DFT results

amorphous In-Ga mixed oxide with a molar In-to-Ga ratio of 1:1, O atom (neighbours Ga at 1.86 Å (which has 4 O), Ga at 1.90 Å (4 O), Ga at 1.92 Å (4 O); 2.61 Å from the defect) at an O vacancy (charge 0; the missing O was bonded to 2 In and 1 Ga; nearest metals In at 1.6 Å, In at 1.8 Å, Ga at 2.2 Å, Ga at 3.6 Å and Ga at 3.7 Å)
functional: LAK with a full core hole on r²SCAN geometries
remark: such values missed their lab check; a learned potential made the glass
oxygen K-edge absorption threshold shift ΔE relative to the same atom in the absence of the defect: 0.03 eV
O K-edge XAS centroid shift vs. the same atom in the defect-free structure: -0.18 eV

PH3 on Co/Si-terminated CoSi(100)
functional: rev-vdW-DF2
remark: this method missed its lab check
energy of adsorption (negative = exothermic): -1.66 eV